Nb$_3$WMo$_6$ (010) surface (space group P2$_1$/m, no. 11), 6.7 Å film | DFT (r2SCAN) | average nearest-neighbor distance: 2.686 Å | film thickness measured between the outermost atomic centers: 4.530 Å | shortest interatomic distance: 2.622 Å
HfPdCu (space group I4mm), (110) surface, 7.1 Å film | DFT (r2SCAN) | average nearest-neighbor distance: 2.671 Å | film thickness measured between the outermost atomic centers: 4.781 Å | shortest interatomic distance: 2.631 Å
BaZnAl$_2$ (11-20) surface (space group R-3m, no. 166), 6.5 Å film | DFT (r2SCAN) | average nearest-neighbor distance: 2.830 Å | film thickness measured between the outermost atomic centers: 4.880 Å | shortest interatomic distance: 2.569 Å
In$_5$AlAs$_6$ (10-10) surface (space group P31m, no. 157), 6.4 Å film | hybrid DFT (HSE06) | average nearest-neighbor distance: 2.571 Å | film thickness measured between the outermost atomic centers: 4.795 Å | shortest interatomic distance: 2.495 Å